Simulation summary

Calculations on a free-standing (010) film of 4 cation layers cut from polar orthorhombic (Pca21) Hf0.5Zr0.5O2 (polar axis c, Hf and Zr in alternate planes, with 2 H2O taken up on each face per 27 Å² cell) with r2SCAN+rVV10 (remark: not checked against measurements) yield a surface stress along the cell's 5.06 Å edge (positive if tensile) of -1.18 N/m, a surface stress perpendicular to the cell's 5.06 Å edge (positive if tensile) of -1.64 N/m and a magnitude of the shear surface stress along the cell's 5.06 Å edge of 0.13 N/m.